Calculations on Al(CH3)ClF adsorbed on Al-terminated Al3Ta(110) with detailed balance with unit sticking on rev-vdW-DF2 (remark: this method missed its lab check on binding energies) yield a desorption rate constant at 200 °C, log10(k/s⁻¹) of -3.6, a desorption rate constant at 300 °C, log10(k/s⁻¹) of 0.0 and a desorption rate constant at 400 °C, log10(k/s⁻¹) of 2.5.

With HSE06, we obtain for a vacancy of O in hexagonal La2O3 (P-3m1) (charge -2, spin 1, on the O site with 4 La at a mean 2.39 Å, about C3v symmetry, nucleus: La with 7 O at 2.36 to 2.78 Å, 5.43 Å from the atom with the most spin, mean of 3 alike) a spin density integrated over the atom's Voronoi cell of 0.031 electrons, a p-projected spin magnetization within the atom's PAW sphere of 0.001 electrons, a Nd↑ − Nd↓ in the atom's PAW sphere of 0.013 electrons and an atomic f spin population ρf (PAW sphere) of 0.003 electrons.

With harmonic transition-state theory on RPBE//rev-vdW-DF2, we obtain for CH2NC(CH3)NCH* ⟶ CH2NC(CH3)NC* + H* at the Ni-terminated (100) facet of δ-phase Ni2Si (lattice constants b < a < c) a log10 kf(200 °C) in s⁻¹ of 8.5, a log10 kf(300 °C) in s⁻¹ of 9.4, a log10 kf(400 °C) in s⁻¹ of 10.0 and a log10(k_rev/s⁻¹) at 300 °C, per site at unit coverages of 9.0.

Calculations on H2O2/hydroxylated bixbyite Y2O3(111), bridging OH density 3.1 nm⁻² (undissociated, 0.52 molecules/nm²) with RPBE-D3//r2SCAN+rVV10 (remark: not checked against measurements; at best metastable, as a reacted form is lower in r2SCAN+rVV10; a bond of the surface opens) yield an adsorption energy (negative if bound) of -1.25 eV.

With harmonic transition-state theory on rev-vdW-DF2, we obtain for the reaction CHOH* → HCO* + H* on Mo/N-terminated β-Mo2N(001) (remark: this method missed its lab check on barriers; the program warned about an electronic state) a log10 kf(200 °C) in s⁻¹ of 7.9, a log10 kf(300 °C) in s⁻¹ of 8.8 and a log10 kf(400 °C) in s⁻¹ of 9.4.

With r2SCAN+rVV10, we obtain for butanal adsorbed on bare α-MoO3(010) (undissociated, 0.77 molecules/nm²) a deformation energy of the surface of 0.08 eV, an E_def(adsorbate) of 0.06 eV, an E_int between the deformed adsorbate and surface of -0.66 eV and a non-local dispersion part of the adsorption energy of -0.28 eV.

With transition-state theory on RPBE, we obtain for a single Ru adatom at a type-A step edge (square microfacet) of Ni(111) (remark: the same calculation in r2SCAN+rVV10 missed its lab check on barriers; only a scale, as the barrier is under 3 kT) a hop frequency per pathway on the terrace at 25 °C of 1.6e+11 s⁻¹, a hop frequency per pathway on the terrace at 100 °C of 2.7e+11 s⁻¹, a hop frequency per pathway on the terrace at 250 °C of 4.8e+11 s⁻¹ and a hop frequency per pathway on the terrace at 400 °C of 6.7e+11 s⁻¹.

With PBEsol, we obtain for a 4-atom Co cluster on bare β-Si3N4(0001) (before reaction with the surface) (remark: the same calculation in r2SCAN+rVV10 missed its lab check; an atom lies within the surface; the surface is metastable, as it has a lower form) an energy of the heaped or upright form less the flat-lying form of 0.35 eV.

With ωB97M-V//ωB97X-D3(BJ), we obtain for the gas-phase dissociative ionization e⁻ + V(SH)2 → V(SH) + SH⁺ + 2 e⁻ (remark: not checked against measurements) a minimum energy thermochemically required for the reaction at 0 K of 13.81 eV.

Calculations on a substitutional Al atom in carbon (Fd-3m) (lowest-energy configuration for each charge state) with DD-r2SCAN yield a relaxation volume for q = -1, EF at the VBM of 10.2 Å³, a ΔV_rel (q = -1, EF = EC) of 9.3 Å³, a biaxial strain coefficient of the formation energy ((001) plane, tensile strain positive) in charge state -1, Fermi energy at the valence-band maximum of -531 meV/% and a first derivative of the defect formation energy with respect to tensile strain, [110] uniaxial stress, q = -1, Fermi level pinned at the top of the valence band of -263 meV/%.

With r2SCAN, we obtain for C at the Ir(111)/TaN(0001) coincidence interface with Ta-terminated WC-type TaN (area per solute 1.02 nm², supercell with 16:13 surface cells, rotation angle 13.9°, in-plane strains in TaN of 2.7% and 2.7%) (remark: not checked against measurements; an idealized interface, with no sites tried inside the TaN) an energy change on moving the solute from an interstitial site in bulk Ir to the most stable segregation site of -2.22 eV.

Calculations on a hydroxyl's O at interstitial H (charge +1) in amorphous InGaZnO4 (a-InGaZnO4) with HSE06 ΔSCF on r2SCAN geometries (remark: a learned potential made the glass; without the cell's charged background, about 0.2 eV higher per unit of positive charge; some sites aren't minima in HSE06; some sites include a lasting rearrangement of the glass) yield an O 1s XPS binding energy shift from the oxygen average of the defect-free film, mean of the 4 sites coordinated to 2 In and 1 Zn of 1.36 eV, a mean O 1s core-level binding-energy shift over the 3 sites bonded to 3 In (relative to the O mean in the defect-free film) of 1.60 eV, an O 1s XPS binding energy shift from the oxygen average of the defect-free film, mean of the 8 sites coordinated to 1 In and 1 Ga of 1.23 eV, an O 1s XPS binding-energy shift from the element's average in the defect-free film (mean over the 8 sites with a bonding environment of 1 In, 1 Ga and 1 Zn) of 1.61 eV, an O 1s XPS binding energy shift from the oxygen average of the defect-free film, mean of the 4 sites coordinated to 1 In and 1 Zn of 1.04 eV and an O 1s XPS binding energy shift from the oxygen average of the defect-free film, mean of the 11 sites coordinated to 1 In and 2 Zn of 1.35 eV.

With PBE0-D3(BJ)//ωB97X-D3(BJ), we obtain for the gas-phase dissociative electron attachment e⁻ + Y(OMe)3 → Y(OMe)2⁻ + OCH3 (remark: not checked against measurements) a minimum energy thermochemically required for the reaction at 0 K of 3.77 eV.

Calculations on the reaction Al* + 3 F* + 3 Sn(acac)2(g) → Al vacancy + Al(acac)3(g) + 3 SnF(acac)(g) at a top Al atom (originally bonded to 4 F and 2 O) on non-crystalline AlOF (reconstructed surface, 1.39 nm² cell) with HSE06-D3(BJ)//r2SCAN+rVV10 (remark: r2SCAN+rVV10 missed its lab check on which materials etch; one site of one small amorphous model) yield an overall reaction energy per atom removed of 3.42 eV.

Calculations on monoclinic (P21/c) ZrO2 with Nb on 12.5% of the cation sites and N on 6.25% of the anion sites (stress-free, one quasi-random Zr28Nb4O60N4 cell) with r2SCAN+rVV10 yield a mean static dielectric constant at fixed strain of 22.0, an ε_min^S (static, smallest principal value) of 17.2, an intermediate principal static κ at fixed strain of 23.7 and a maximum principal static dielectric constant, strain-clamped of 25.1.

Calculations on Zn-doped GaN (P63mc, 2.78% of Ga sites substituted, 1.2×10²¹ cm⁻³) (periodically repeated neutral dopants, lattice constants fixed at the undoped r2SCAN values, no SOC) with TASK on r2SCAN geometries (remark: not checked against measurements; the mass is rough, as the band is strongly mixed) yield a folding-corrected band slope dE/dk at the Fermi surface relative to the undoped band's of 0.94.